Simulation summary

isolated Mo adatom on Zn(0001) at an A step (square microfacet)
functional: r²SCAN+rVV10
remark: this method missed its lab check on barriers; the adatom is metastable, as it's lower once it enters or rearranges the surface; the adatom is partly embedded, or the surface buckles under it; probably depends on the cell's size; functionals disagree on its spin
hopping barrier along the step's foot: 0.481 eV